DFT results

Ga<sub>4</sub>PAsSb<sub>2</sub> [Amm2, orthorhombic] was studied in PET-OMAD-S (machine-learned potential) (remark: without LO-TO splitting), where its maximum zone-center phonon frequency (no LO-TO splitting) equals 314 cm⁻¹.
wurtzite MgSe [P63mc] (+1.2% biaxial strain in the (10-10) plane) was studied in DFT-r2SCAN, where its calculated bandgap energy equals 3.3 eV. When unstrained MgSe (zinc blende, F-43m) is measured, the band gap is 4.05 eV (300 K).
Within DFT-r2SCAN, Au<sub>2</sub>B [P6<sub>3</sub>/mmc, hexagonal] (remark: without LO-TO splitting) is found to have a maximum zone-center phonon frequency (no LO-TO splitting) of 386 cm⁻¹.
LaAg4Zn2 [I4/mmm] was studied in DFT-r2SCAN, where its heat of formation equals -0.2 eV/atom.
SrRuTeO<sub>6</sub> [P312, trigonal] ([0001] axis strained uniaxially by -2.4%) was studied in DFT-PBEsol (remark: without LO-TO splitting), where its maximum zone-center phonon frequency (no LO-TO splitting) equals 666 cm⁻¹.
Within DFT-r2SCAN, PbMgBiH [P4/nmm] (on the lattice of BaMgBiH) is found to have an electronic DOS in a window of about ±0.2 eV centered on the Fermi energy of 0.096 states/eV per atom.
Within DFT-r2SCAN, InBiO<sub>2</sub> [P6<sub>3</sub>/mmc, hexagonal] (remark: without LO-TO splitting) is found to have a maximum zone-center phonon frequency (no LO-TO splitting) of 530 cm⁻¹.
Ca<sub>4</sub>Nb<sub>2</sub>Se<sub>9</sub> [P6<sub>3</sub>/m, hexagonal] was studied in DD-RSH-CAM, where its calculated lowest direct bandgap equals 2.156 eV.
Within SevenNet-0 (machine-learned potential), Na<sub>4</sub>HClBr<sub>2</sub> [P2/m, monoclinic] is found to have an arithmetic mean of the Voigt and Reuss shear moduli of 13.70 GPa, a modulus of elasticity (Hill average) of 34.79 GPa, a Poisson's ratio (Voigt–Reuss–Hill average) of 0.270, an isotropic aggregate V<sub>P</sub> of 4.127 km s⁻¹, a transverse acoustic velocity v<sub>T</sub> in polycrystalline form of 2.318 km s⁻¹ and a θ<sub>D</sub>^el of 268.3 K.
Ga<sub>3</sub>NPAs [P3m1, trigonal] (pressurized to 10 GPa) was studied in DFT-PBEsol, where its electronic DOS in a window of about ±0.2 eV centered on the Fermi energy equals 0.082 states/eV per atom, its directionally averaged bare plasma frequency equals 1.695 eV, its basal-plane Drude plasma energy ħω_p equals 1.883 eV, its ρ × λ (directional average) equals 85.63 10⁻¹⁶ Ω m² and its ρλ perpendicular to the c-axis equals 70.94 10⁻¹⁶ Ω m².
Within AK13, SrNi2F6 [P-31m] is found to have a net spin moment of 0.4 μ_B/atom.
Within r²SCAN0+SOC, triclinic CdRbSbBr3Cl3 [P1, No. 1] (+1.6% uniaxial strain along [100], other dimensions held) is found to have a calculated bandgap energy of 4.5 eV.
AgLiHgSiTe<sub>4</sub> [I-4, tetragonal] was studied in SevenNet-l3i5 (machine-learned potential), where its cell volume per atom equals 32 Å³ per atom.
Within DFT-HSE06, CsZnInBr<sub>2</sub>Cl<sub>4</sub> [C2, monoclinic] is found to have a heat of formation of -1.4 eV/atom.
Within optPBE-vdW, Ti2WNbRu4 [P4/mmm] is found to have a cell volume per atom of 15 Å³ per atom.
Within PET-OMat-S (machine-learned potential), ordered Sn<sub>0.25</sub>Si<sub>0.25</sub>Ge<sub>0.5</sub> [Fmm2, orthorhombic] is found to have a cell volume per atom of 27 Å³ per atom.